{"compound": "LiGdGe30Te24Se8", "space_group": "Cm", "method": "r²SCAN+rVV10", "modulus of elasticity in shear [GPa]": 25, "E-modulus [GPa]": 62}
{"compound": "CeSi2 (cerium disilicide)", "space_group": "I41/amd", "method": "r²SCAN", "modulus of elasticity in shear [GPa]": 38, "E-modulus [GPa]": 98}